First-principles data

## Mo2RuSe4 (P-1)
r²SCAN results
crystallographic density Dx: 6.64 g/cm3
energy relative to competing phases: -33 meV per atom
cohesive energy (E_coh): 4.63 eV per atom

## In2Au4Rb (I4/mcm)
GGA-PBE results
crystallographic density Dx: 10.66 g/cm3
energy relative to competing phases: -4 meV per atom
cohesive energy (E_coh): 2.78 eV per atom
electronic density of states at the Fermi level N(EF): 0.30 per eV per atom

## Sr2(HSO4)2(SO4) (C2/c)
r²SCAN+rVV10 results
crystallographic density Dx: 3.24 g/cm3
energy relative to competing phases: 22 meV per atom
cohesive energy (E_coh): 4.74 eV per atom

## LiSrVO4 (P21/c)
r²SCAN results
crystallographic density Dx: 3.67 g/cm3
energy relative to competing phases: 19 meV per atom
cohesive energy (E_coh): 5.66 eV per atom

## RuFe3Si4 (Cmmm)
r²SCAN results
crystallographic density Dx: 7.32 g/cm3
energy relative to competing phases: 60 meV per atom
cohesive energy (E_coh): 5.19 eV per atom
electronic density of states at the Fermi level N(EF): 0.08 per eV per atom

## GaTeCl (P3m1)
r²SCAN+rVV10 results
crystallographic density Dx: 4.21 g/cm3
energy relative to competing phases: 32 meV per atom
cohesive energy (E_coh): 3.13 eV per atom
expt.: GaTeCl (phase not stated): density = 4.17 g/cm³

## rhombohedral ZrCoF6
r²SCAN results
crystallographic density Dx: 3.66 g/cm3
energy relative to competing phases: 23 meV per atom
cohesive energy (E_coh): 5.31 eV per atom

## TmN (Fm-3m)
GGA-PBE results
crystallographic density Dx: 10.92 g/cm3
energy relative to competing phases: -1367 meV per atom
expt.: density = 10.84 g/cm³ (cubic, theoretical (fully dense) density)

## Bi2LiSbO6 (R3)
r²SCAN+rVV10 results
crystallographic density Dx: 8.24 g/cm3
energy relative to competing phases: 30 meV per atom
cohesive energy (E_coh): 4.27 eV per atom

## AcRa2SbO6 (I4/m)
GGA-PBEsol results
crystallographic density Dx: 8.75 g/cm3

## CoLiF4 (Cc)
r²SCAN results
crystallographic density Dx: 3.73 g/cm3
cohesive energy (E_coh): 4.14 eV per atom

## Fe2Ca2NaO5 (P-1)
r²SCAN+U results
crystallographic density Dx: 4.16 g/cm3